Simulation summary

compound  symmetry  case  theory  remark  electron effective mass m* [m0]
Ga2In2P2AsSb  C2, no. 5  (1,1) superlattice  TASK  -  0.09
Ga2VPO8  P-4  1 + 1 superlattice  LDA+U  -  2.73
GaAlCuAgSe2Te2  C2, no. 5  (1,1) superlattice  PBEsol  -  0.06
strontium silver bismuth selenide SrAgBiSe3  P21/m, no. 11  -  PBEsol  -  0.24
c-BAs  -  -  GFN1-xTB (tight binding)  -  0.35
Mg4Hg2S2Te3Se  Cm, no. 8  -  r2SCAN  -  0.11
tin lead oxide SnPbO2  Pm, no. 6  (3,3) superlattice  LDA  -  0.33
ZnSnTeSe  P3m1, no. 156  -  r2SCAN+rVV10  -  0.43
rubidium platinum selenide Rb2Pt3Se4  Fmmm, no. 69  -  r2SCAN  -  0.68
MgZnS2  P3m1  2 + 2 superlattice  r2SCAN+rVV10  -  0.23
MnLi2Br2Cl2  Cmmm, no. 65  (1,1) superlattice  PBEsol  doubtful  2.03
cesium silver cadmium selenide CsAgCdSe2  I-4m2, no. 119  -  HSE06  -  0.20
potassium gold chloride KAuCl4  C2/c, no. 15  -  r2SCAN  doubtful  6.55
α-cristobalite GeO2  P41212, no. 92  -  HSE06  -  0.45
CuPt-ordered Al0.5Ga0.5As  R3m, no. 160  -  PBEsol  -  0.06
LiAuP2  Cc  -  r2SCAN  -  0.40
BaMgO4  C2  -  HSE06  -  1.01
magnesium selenide MgSe  P42/mnm, no. 136  -  GLLB-SC  -  0.25
Na2SrSeS  P-3m1  4 + 4 superlattice  SOGGA  -  0.24
MgCaGeSiN4  I-4, no. 82  (1,1) superlattice  r2SCAN  -  0.31
rubidium strontium calcium arsenide Rb2SrCaAs2  P-4m2, no. 115  -  r2SCAN  -  0.25
scandium tantalum iridium antimonide ScTaIr2Sb2  Pmn21, no. 31  -  PBEsol  -  0.59
YSeF  C2/m, no. 12  -  PBEsol  -  0.65
AlSiSb  P3m1  -  HSE06  -  0.14
Y2SrSe2S2  P2/m, no. 10  (1,1) superlattice  r2SCAN  doubtful  0.45
NaCuBrI  P3m1  -  PBEsol  -  0.21
SnAu2Ag2GeO4  P-1, no. 2  (2,2) superlattice  r2SCAN  -  0.59
lead hafnium oxide PbHfO3  Amm2, no. 38  -  LAK  -  0.35
Sr3Ca3SeTeS4  P1  1 + 1 superlattice  PBEsol  doubtful  0.39
Mg3ZnS2Te2  Pmm2  -  r2SCAN+D4  -  0.26
ScLuH2Br4  P-3m1, no. 164  (2,2) superlattice  r2SCAN+D3(BJ)  doubtful  5.36
potassium silver bromide KAgBr2  P4/mmm, no. 123  (1,1) superlattice  PBEsol+SOC  -  0.23